formula & symmetry & case & functional & remark & result \\
\hline
HfMoCN & R3m, #160 & - & PW91 & - & mean density of states in a window of roughly ±0.2 eV centred on E$_{F}$ 0.513 states/eV per atom \\
Ti3CoPd2Ge3 & Amm2 & +0.5% uniaxial strain along [100] & DFT (PBE) & - & mean density of states in a window of roughly ±0.2 eV centred on E$_{F}$ 0.785 states/eV per atom; elastic strain energy 0.212 meV per atom; uniaxial stress σ (positive in tension) 0.538 GPa \\
NiTaSe$_{2}$Te$_{2}$ & P$\bar{6}$m2, #187 & - & DFT (PBEsol) & - & mean density of states in a window of roughly ±0.2 eV centred on E$_{F}$ 0.557 states/eV per atom \\
Pt$_{3}$Ni$_{3}$Sn$_{2}$ & P$\bar{4}$m2, #115 & -0.8% uniaxial strain along [110] & DFT (PBEsol) & doubtful & mean density of states in a window of roughly ±0.2 eV centred on E$_{F}$ 0.392 states/eV per atom \\
Ca & P63/mmc & - & RPBE & - & mean density of states in a window of roughly ±0.2 eV centred on E$_{F}$ 1.284 states/eV per atom; average band velocity magnitude at E$_{F}$ 2.990 10⁵ m/s \\
CdIn & Pmmn, #59 & -3% biaxial strain in the (001) plane & DFT (PBEsol) & - & mean density of states in a window of roughly ±0.2 eV centred on E$_{F}$ 0.426 states/eV per atom; direction-averaged in-plane stress σ$_{ip}$ (positive for tension) -0.377 GPa \\
CsCl-type RuSi & Pm$\bar{3}$m, #221 & +2% biaxial strain in the (001) plane, other dimensions held & optB88-vdW & - & mean density of states in a window of roughly ±0.2 eV centred on E$_{F}$ 0.161 states/eV per atom; average band velocity magnitude at E$_{F}$ 8.248 10⁵ m/s; elastic strain energy 18.03 meV per atom; direction-averaged in-plane stress σ$_{ip}$ (positive for tension) 10.64 GPa \\
NbMoN$_{2}$ & P$\bar{3}$m1, #164 & - & WC & - & mean density of states in a window of roughly ±0.2 eV centred on E$_{F}$ 0.395 states/eV per atom; average band velocity magnitude at E$_{F}$ 6.073 10⁵ m/s \\